First-principles data

crystal, system, method, remark, result
amorphous In-Ga-Zn oxide (In:Ga:Zn = 4:2:3), "Ga atom (bonded to 4 O at 1.81 to 1.87 Å) (the lower in coupling of 2 such), defect-free, quenched sample 1", DFT-r2SCAN, "such values missed their lab check; a learned potential made the glass; the sign means little, as η is near 1", gallium-71 quadrupolar coupling C_Q 12.7 MHz; asymmetry parameter η of the electric field gradient tensor 1
a shorted capacitor of polar (Pca21) Hf0.5Zr0.5O2 (001) between Mo(110) electrodes, "8 cation planes thick, ordered alloy, bcc Mo strained to fit the film, abrupt single-domain model, polarization counted from cubic fluorite, with 1/6 O removed for each outermost cation at its top interface, polarized away from the top interface", r²SCAN+rVV10, not checked against measurements, "through-thickness electric field in the film (positive along P, negative against it) -1.5 MV/cm"
vacant O site in amorphous In–Ga–Zn oxide (In:Ga:Zn = 5:1:6), 162-atom sample no. 4, DFT-HSE06, a learned potential made the glass; not checked against measurements, "long-range diffusion barrier relative to the most stable site, q = +2 1.27 eV"
"In-Ga-Zn oxide (amorphous, 1:1:2 metal atomic ratio)", "O atom (bonded to 1 In, 1 Ga and 2 Zn; 3.51 Å from the defect) at interstitial H (charge +1; as a hydroxyl; nearest metals Zn at 2.4 Å, Zn at 2.6 Å, Zn at 2.9 Å, In at 2.9 Å and In at 3.4 Å)", DFT-r2SCAN, such values missed their lab check; a learned potential made the glass, ¹⁷O quadrupolar coupling constant C_Q 2.72 MHz; asymmetry parameter η of the electric field gradient tensor 0.58